ωB97M-V//r²SCAN+rVV10 predicts that the etch step (*Si)GeF3 + HF(g) + H2O(g) → *SiH + GeF4(g) + H2O(g) (HF breaking the last Ge-Si back bond, with H2O as the proton's relay) on Si(111) whose top-layer Si atoms each carry one H (1.15 nm² cell) (remark: not checked against measurements) has a joint adsorption energy of both molecules prior to reaction, with negative values for bound states of -0.91 eV, a ΔE_rxn (separated reactants → separated products) of 0.35 eV, a reaction energy from the separated reactants to the adsorbed products, before desorption of -0.34 eV and a co-desorption energy of the two gaseous products of 0.69 eV. ωB97X-D3(BJ) gives gaseous GeMe(OMe)3⁻ (doublet, anion of: trimethoxy(methyl)germane) (remark: the ion is at best metastable) a Hirshfeld atomic charge of Ge of 0.33 e, a Hirshfeld charge of the methyl ligand of -0.19 e, a lowest Hirshfeld charge on a single methoxo ligand of -0.40 e, a maximum Hirshfeld charge among the OMe ligands of -0.33 e, a Hirshfeld spin population on the Ge atom of 0.53 and a methyl Hirshfeld spin population of 0.05. transition-state theory on optB88-vdW//r²SCAN+rVV10 gives the reaction O-H* + HfCl4 → O-HfCl3* + HCl on O-terminated TiN(111) with 1 ML O on the sites of the next N layer and H on 1/3 of the O atoms (0.93 nm² cell, gas at 10 Pa) (remark: r2SCAN+rVV10 missed its lab check on sticking probabilities; a higher saddle may lie on the way; includes a surface proton's move; other bonds change too) an Arrhenius activation energy referenced to the adsorbed state at 250 °C of 0.20 eV and a log10 of the forward rate constant from the adsorbed state (s⁻¹) at 250 °C of 10.6. DFT-r2SCAN gives a Ga atom (bonded to 4 O; 3.62 Å from the defect) at an O vacancy (charge 0; the missing O was bonded to 1 In, 1 Ga and 1 Zn; nearest metals Ga at 1.6 Å, Zn at 1.8 Å, In at 2.0 Å, Zn at 3.4 Å and Ga at 3.5 Å) in amorphous indium gallium zinc oxide with an atomic ratio of In:Ga:Zn = 1:2:1 (remark: not checked against measurements; a learned potential made the glass; with the core hole its sign may differ) an initial-state Ga 1s binding energy relative to the average for gallium in the defect-free film of 0.10 eV and a Ga 1s BE shift (initial state only, same atom, defective minus pristine) of 0.05 eV. DFT-r2SCAN predicts that an O atom (bonded to 4 Zn; 3.29 Å from the defect) at an O vacancy (charge 0; the missing O was bonded to 2 In and 2 Zn; nearest metals In at 1.4 Å, Zn at 2.2 Å, Zn at 2.6 Å, Zn at 2.6 Å and In at 2.7 Å) in amorphous indium gallium zinc oxide with an atomic ratio of In:Ga:Zn = 5:1:6 (remark: such values missed their lab check; a learned potential made the glass; the sign means little, as η is near 1) has a ¹⁷O quadrupolar coupling constant C_Q of -2.86 MHz and an EFG asymmetry parameter η of 0.91. DD-r²SCAN gives Br(i) diffusion in Ge-I (path: the lowest for long-range travel, charge +1) a migration barrier Em of 1.55 eV. LAK on r²SCAN geometries gives an O atom (of a hydroxyl; neighbours In at 2.13 Å (which has 5 O), In at 2.14 Å (6 O); H at 0.965 Å; 0.96 Å from the defect) at interstitial H (charge +1; as a hydroxyl; nearest metals In at 2.6 Å, In at 2.7 Å, Zn at 3.0 Å, Zn at 3.6 Å and Zn at 3.8 Å) in a-InGaZnO4 (low density, 4.75 g/cc) (remark: such values missed their lab check; a learned potential made the glass) a ¹⁷O quadrupolar coupling constant C_Q of -7.03 MHz and an EFG asymmetry parameter η of 0.78. r²SCAN+rVV10 predicts that a full inhibitor layer of trichloro(propyl)silane (bound by Si(nPr)Cl3 → SiC3H7Cl* + 2 Cl*) on bare Ru(0001) (1.57 nm² cell, 1.3 molecules per nm²) (remark: the first product reacted further) has a widest opening diameter with the most weakly bound molecule removed of 6.9 Å, a fractional surface coverage by the molecules' van der Waals spheres of 0.64, a largest pinhole diameter of 4.7 Å and a mean top-atom height of the adsorbed molecules above the surface of 5.3 Å. transition-state theory on r²SCAN+rVV10 gives dicarbonyl(cyclopentadienyl)(ethyl)ruthenium adsorbed on amorphous HfO2 with 6.7 OH per nm² (1.19 nm² cell) (remark: not checked against measurements; one patch of a glass that a learned potential made) an Arrhenius activation energy of molecular desorption at 250 °C of 0.94 eV, a log10 of the frequency factor for molecular desorption in s⁻¹ at 250 °C of 18.3, a log10 of the molecular desorption rate constant in s⁻¹ at 150 °C of 7.0, a log10 of the molecular desorption rate constant in s⁻¹ at 250 °C of 9.2, a log10 of the molecular desorption rate constant in s⁻¹ at 350 °C of 10.6 and a log10 of the molecular desorption rate constant in s⁻¹ at 450 °C of 11.6. PBEsol + Kubo-Greenwood gives randomly distributed substitutional O on N sites in TaN [Fm-3m] (12.0 per 100 lattice sites, or 24% of the N sites, atoms at rest, averaged over directions) (remark: not checked against measurements; the perfect host distorts too; part may come from the host's own distortion; the lattice partly rebuilt itself on relaxing; a cell changed shape, which a film might not allow) an electrical resistivity in the T → 0 limit of 183 μΩ cm and a ratio of residual resistivity ρ0 to defect content of 15 μΩ cm per % of sites. DFT-PBEsol predicts that the Σ = 5 (310) symmetric tilt boundary about [001] in fcc copper decorated with substitutional antimony (one Sb atom per 0.20 nm² of boundary, pulled along its normal at 0 K with the lateral lattice held, 40-site bicrystal 3.6 Å across at its narrowest with boundaries 12 Å apart, strain counted from the clean bicrystal's length, tension positive) (remark: not fully relaxed) has a normal stress σn (ε = 19.5%) of 9.9 GPa and a normal stress σn (ε = 21%) of 10.3 GPa. optB88-vdW//rev-vdW-DF2 gives atomic Ir adsorbed on Ir(211) precovered with 11.0 O per nm² (1.09 nm² cell) (remark: the same calculation in rev-vdW-DF2 missed its lab check on clean surfaces; the layer rearranges into a higher form than its reference, and a lower one may exist; an adsorbed state may be short-lived; the search may have missed a lower arrangement of the layer) a formation energy referenced to solid Ir of 1.19 eV and a change in E_ads with respect to the pristine surface (positive = less strongly bound) of 0.70 eV. transition-state theory on HSE06-D3(BJ)//r²SCAN+rVV10 predicts that the reaction N-H* + Hf(OtBu)4 → N-Hf(OtBu)3* + tBuOH (Hf(OtBu)4 = tetrakis(tert-butoxo)hafnium) at a full inhibitor layer of acetylacetone (enol) (bound by Hacac + NH2* → C5H7O2* + NH3; 3.4 per nm²), less one molecule per cell, on amorphous Si3N4 with 4.3 NH2 and 4.3 NH per nm² (1.16 nm² cell, gas at 10 Pa) (remark: not checked against measurements; a higher saddle may lie on the way; crowded by its periodic images; its edge-sharing tetrahedra may be unusually reactive; one patch of a glass that a learned potential made; the slab has a lower form; with estimated vibrations) has a log10 of the site-normalised net rate (s⁻¹) at 150 °C, parallel reactions not considered of -41.5, a log10 of the site-normalised net rate (s⁻¹) at 250 °C, parallel reactions not considered of -34.9 and a log10 of the site-normalised net rate (s⁻¹) at 350 °C, parallel reactions not considered of -30.4. DFT (LDA) predicts that the rutile phase of TiO2 ((100) film clamped to the lattice of RhO2, space group Pnn2, the ideal rutile cell's axes) (remark: not checked against measurements) has a unit-cell edge length a of 4.532 Å, a b-axis length of 4.428 Å, a cell parameter along the c axis of 3.061 Å and a cell volume divided by the number of formula units of 30.72 Å³. r²SCAN+rVV10 with PBEsol's Born charges and ε∞ predicts that Hf-substituted perovskite SrTiO3 (1 Hf on Ti sites per 4 formula units) ((001) film at -2% biaxial strain, space group P4, pseudocubic axes a ≤ b, single domain at 0 K and fixed strain) (remark: this method missed its lab check; for one orientation of the dopants; the cell is polar, so this may be a frozen ferroelectric's response; omits the quantum motion that keeps real SrTiO3 non-polar) has an orientationally averaged static dielectric constant of 75.8, an out-of-plane static dielectric constant of 40.0, a static relative permittivity along the a axis of 93.7, a static permittivity εb of 93.7 and a c-axis static dielectric constant of 40.0. LC-ωPBE predicts that a Ge dangling bond (backed by two Ge and one Si) near the interface of SiO2 on relaxed Si0.25Ge0.75(001) (0.5 Å into the Si0.25Ge0.75 from interface 2, total charge 0, reaction: Ge• + H2 → Ge-H + H) (remark: one path at one site in one model; the released atom ends up bonded, not free; the same calculation in HSE06 missed its lab check) has a relative energy of the initial state (zero: separated neutral dangling bond and H2 gas molecule) of 0.02 eV and a ΔE of reaction, isolated reactants to isolated products of 1.19 eV.